Calculated properties

According to DFT (PBE), In$_{3}$ScO$_{6}$ [R32, no. 155] (remark: doubtful) has a hole effective mass (harmonic mean over directions) of 2.019 m₀.
At the DFT (PBEsol) level, an isolated sheet of ScTeCl (+2% uniaxial strain along the shortest lattice vector, other dimensions fixed) shows a hole effective mass (harmonic mean over directions) of 1.518 m₀, a strain energy of 0.504 meV atom⁻¹ and a 2D uniaxial stress σ (positive in tension) of 0.251 N/m.
According to PBE+D3(BJ), LaOBiS$_{2}$ [P4/nmm, no. 129] (-0.75% uniaxial deformation along [110]) (remark: doubtful) has a hole effective mass (harmonic mean over directions) of 1.528 m₀.
According to r2SCAN meta-GGA, SrAl$_{2}$TiO$_{6}$ [R32, no. 155] has a hole effective mass (harmonic mean over directions) of 1.339 m₀.
According to DFT (PBE), LaYNb$_{2}$O$_{8}$ [I$\bar{4}$, no. 82] (remark: doubtful) has a hole effective mass (harmonic mean over directions) of 2.194 m₀.
At the DFT (PBEsol) level, Pb$_{2}$TiSnO$_{6}$ [P4mm, no. 99] shows a hole effective mass (harmonic mean over directions) of 0.664 m₀.
According to DFT-LDA, an isolated sheet of gallium monotelluride (remark: doubtful) has a hole effective mass (harmonic mean over directions) of 2.058 m₀.
At the DFT (PBEsol) level, SnCSi$_{2}$O$_{8}$ [C2, no. 5] (biaxially strained by -1.5% in the (001) plane) (remark: doubtful) shows a hole effective mass (harmonic mean over directions) of 3.373 m₀.
According to PW91, AlN [F-43m] (+2% biaxial strain in the (111) plane) has a hole effective mass (harmonic mean over directions) of 0.644 m₀, a strain energy of 12.17 meV atom⁻¹ and an avg. in-plane stress (+ = tension) of 8.962 GPa.
At the DFT-LDA level, ScAlBN3 [P3m1] shows a hole effective mass (harmonic mean over directions) of 1.317 m₀.
At the PBE+D3 level, In$_{2}$GaAlS$_{6}$ [P$\bar{6}$m2, no. 187] shows a hole effective mass (harmonic mean over directions) of 0.892 m₀.
At the DFT (PBE) level, Cu$_{2}$AlGaO$_{4}$ [P$\bar{3}$m1, no. 164] (remark: doubtful) shows a hole effective mass (harmonic mean over directions) of 4.149 m₀.
According to r2SCAN+D3(BJ), antimony(III) iodide [R$\bar{3}$, no. 148] (fixed AsI$_{3}$ cell) (remark: doubtful) has a hole effective mass (harmonic mean over directions) of 1.065 m₀.
At the r2SCAN meta-GGA level, SnGeSiO$_{6}$ [P2, no. 3] (remark: doubtful) shows a hole effective mass (harmonic mean over directions) of 2.750 m₀.
According to DFT (PBE), lanthanum scandium oxide [P3m1, no. 156] has a hole effective mass (harmonic mean over directions) of 1.911 m₀.
At the mBJ level, MgZnO2 [Pmn21] (remark: doubtful) shows a hole effective mass (harmonic mean over directions) of 1.329 m₀.
At the r2SCAN meta-GGA level, cubic Rb2SiF6 [Fm-3m] (remark: doubtful) shows a hole effective mass (harmonic mean over directions) of 9.242 m₀.
According to SCAN, wurtzite MgO [P63mc] (at 1.5 GPa) has a hole effective mass (harmonic mean over directions) of 0.907 m₀.
At the SCAN level, Mg$_{4}$S$_{2}$SeTe [P3m1, no. 156] shows a hole effective mass (harmonic mean over directions) of 0.497 m₀.
According to DFT-LDA, HgCd$_{3}$S$_{4}$ [P3m1, no. 156] (remark: doubtful: the gap is so narrow that the bands may be inverted) has a hole effective mass (harmonic mean over directions) of 0.136 m₀.
According to mBJ, lanthanum orthoniobate [Cmmm, no. 65] has a hole effective mass (harmonic mean over directions) of 1.496 m₀.
According to r2SCAN meta-GGA, α-trizinc divanadate (biaxially strained by +2.4% in the (100) plane) (remark: doubtful) has a hole effective mass (harmonic mean over directions) of 1.536 m₀.
According to r2SCAN+D3(BJ), sulfur diiodide [P4$_{2}$/mnm, no. 136] (remark: doubtful) has a hole effective mass (harmonic mean over directions) of 1.050 m₀.
At the PBE+U level, MnZn$_{4}$S$_{5}$ [P6$_{3}$mc, no. 186] shows a hole effective mass (harmonic mean over directions) of 0.687 m₀ and a largest atomic spin magnetic moment of 4.544 Bohr magnetons.
At the r2SCAN meta-GGA level, a sheet of In3GaS4 (-1% biaxial strain in its plane) shows a hole effective mass (harmonic mean over directions) of 3.021 m₀.
At the DFT-LDA level, ScInN$_{2}$ [R$\bar{3}$m, no. 166] shows a hole effective mass (harmonic mean over directions) of 0.414 m₀.
According to DFT (PBE), tetragonal zirconium oxide sulfide has a hole effective mass (harmonic mean over directions) of 0.480 m₀.
According to DFT (PBEsol), K$_{2}$TaNbO$_{6}$ [P4/mmm, no. 123] (under +3% shear between [110] and [001]) (remark: doubtful) has a hole effective mass (harmonic mean over directions) of 1.453 m₀.
According to GLLB-SC, GeSi$_{5}$ [Pmma, no. 51] (-0.8% uniaxial deformation along [010]) has a hole effective mass (harmonic mean over directions) of 0.219 m₀.
According to PW91, TiRuO$_{3}$ [R3c, no. 161] (under an applied pressure of 5 GPa) has a hole effective mass (harmonic mean over directions) of 0.803 m₀.
According to DFT (PBEsol), alpha-quartz silicon(IV) oxide [P3$_{2}$21, no. 154] (remark: doubtful) has a hole effective mass (harmonic mean over directions) of 3.266 m₀.
According to PBE+D3(BJ), Ga$_{2}$SeS [P$\bar{6}$m2, no. 187] (-2% uniaxial deformation along [1$\bar{1}$00]) has a hole effective mass (harmonic mean over directions) of 0.317 m₀, a strain energy of 2.886 meV atom⁻¹ and a uniaxial tensile stress (negative in compression) of -1.888 GPa.